Simulation summary

Compound  Space group  System  Theory  Bader charge of Al (ground state) [e]  Change in the Bader charge of Al (from the perfect crystal) [e]
alpha-Al2O3  R-3c  Hf on Al's site next to interstitial H, charge 0, atom: Al with 1 H at 1.77 Å and 6 O at 1.88 to 2.06 Å, 1.8 Å from the defect  r²SCAN  2.51  0.00